Within LAK on r²SCAN geometries, an O atom (bonded to 3 Ga and 1 Zn; to 3 Ga without the defect; 2.32 Å from the defect) at an O vacancy (charge +2; the missing O was bonded to 2 Ga and 1 Zn; nearest metals Ga at 1.8 Å, Zn at 2.4 Å, Ga at 2.5 Å, Ga at 3.2 Å and Ga at 3.5 Å) in amorphous Ga-Zn-O with Ga:Zn = 5:1 (remark: such values missed their lab check; a learned potential made the glass) is found to have a quadrupole coupling C_Q of ¹⁷O of 3.36 MHz.
Within DFT-r2SCAN, an O atom (bonded to 2 Ga and 1 Zn; 2.67 Å from the defect) at an O vacancy (charge 0; the missing O was bonded to 1 In, 1 Ga and 1 Zn; nearest metals Ga at 1.6 Å, In at 1.6 Å, Zn at 2.0 Å, In at 3.3 Å and Zn at 3.4 Å) in amorphous indium gallium zinc oxide with an atomic ratio of In:Ga:Zn = 2:1:2 (remark: such values missed their lab check; a learned potential made the glass) is found to have a quadrupole coupling C_Q of ¹⁷O of 4.38 MHz and a field-gradient asymmetry η of 0.46.
An O atom (bonded to 1 Ga and 3 Zn; 3.23 Å from the defect) at interstitial H (charge +1; as a hydroxyl; nearest metals Zn at 2.4 Å, Ga at 2.5 Å, Zn at 2.6 Å, Zn at 2.6 Å and Zn at 2.8 Å) in amorphous Ga-Zn-O with Ga:Zn = 1:5 was studied in HSE06 on r²SCAN geometries (remark: such values missed their lab check; a learned potential made the glass; includes a lasting rearrangement of the glass), where its quadrupole coupling C_Q of ¹⁷O equals 2.48 MHz.
Within LAK on r²SCAN geometries, an O atom (bonded to 2 In and 2 Zn at 1.99 to 2.20 Å) in amorphous In-Zn-O with In:Zn = 2:1 (quenched sample no. 5, free of defects) (remark: such values missed their lab check; a learned potential made the glass) is found to have a quadrupole coupling C_Q of ¹⁷O of 3.64 MHz.